At the r2SCAN level, indium diffusion via vacancies in TiC [#225] (substituting for C, as a complex with a vacant C site) shows a magnetic moment of In in the lowest-energy state of 0 μB, a defect relaxation volume in the ground state of 18.4 Å3, a minimum In-Ti distance in the ground state of 2.46 angstrom and a minimum In-C distance in the ground state of 3.04 angstrom.